First-principles data

Within DFT-r2SCAN, monoclinic Sc2W3N6 (scandium tungsten nitride) in Cm is found to have a calculated smallest direct band-gap energy Eg,dir of 1.33 eV.
Within r2SCAN+U, orthorhombic CoMn2O5 (cobalt manganese oxide) in Imma is found to have a calculated smallest direct band-gap energy Eg,dir of 0.64 eV.
Within DFT-r2SCAN, triclinic GdZrO4 (gadolinium zirconium oxide) in P1 is found to have a calculated smallest direct band-gap energy Eg,dir of 3.90 eV.
monoclinic MnFeF6 (manganese iron fluoride) in C2/c was studied in DFT-HSE06, where its calculated smallest direct band-gap energy Eg,dir equals 3.15 eV, its theoretical density equals 3.41 g/cm^3 and its energy relative to the most stable decomposition products equals 14 meV atom⁻¹.
Within DFT-HSE06, tetragonal BaSr2Tc2O7 (barium strontium technetium oxide) in I4/mmm is found to have a calculated smallest direct band-gap energy Eg,dir of 3.07 eV.
tetragonal Fr2SrCdAt6 in I4/m was studied in DFT-HSE06, where its calculated smallest direct band-gap energy Eg,dir equals 2.40 eV.
Within r2SCAN+rVV10, orthorhombic Sn2GeO6 in Pnma is found to have a calculated smallest direct band-gap energy Eg,dir of 1.68 eV.
Within DFT-HSE06, orthorhombic CaBiGaB2O7 in Cmm2 is found to have a calculated smallest direct band-gap energy Eg,dir of 5.16 eV.
Within DFT-r2SCAN, triclinic GeMoO4 in P-1 is found to have a calculated smallest direct band-gap energy Eg,dir of 0.92 eV.
monoclinic NdScTe3 (neodymium scandium telluride) in C2/m (no spin) was studied in r2SCAN+rVV10 (remark: 4f levels left out), where its calculated smallest direct band-gap energy Eg,dir equals 0.22 eV.
triclinic SbB2O3F3 in P-1 was studied in DFT-HSE06, where its calculated smallest direct band-gap energy Eg,dir equals 6.17 eV.
Within r2SCANh, rhombohedral Cs3Bi2CuS5 (cesium bismuth copper sulfide) in R3m is found to have a calculated smallest direct band-gap energy Eg,dir of 0.89 eV, a theoretical density of 5.40 g/cm^3 and an energy relative to the most stable decomposition products of 36 meV atom⁻¹.
trigonal LaMnAlO4 (lanthanum manganese aluminum oxide) in P3 was studied in r2SCAN+U, where its calculated smallest direct band-gap energy Eg,dir equals 1.85 eV.
orthorhombic intermetallic Cs2AgBi in Cmcm was studied in DFT-HSE06, where its calculated smallest direct band-gap energy Eg,dir equals 1.32 eV and its calculated Eg (with SOC) equals 1.03 eV.
Within DFT-HSE06, orthorhombic potassium metasilicate (K2SiO3) in Cmcm is found to have a calculated smallest direct band-gap energy Eg,dir of 5.68 eV.
BeB9O13(OH)3 in P1 was studied in DFT-HSE06, where its calculated smallest direct band-gap energy Eg,dir equals 9.08 eV.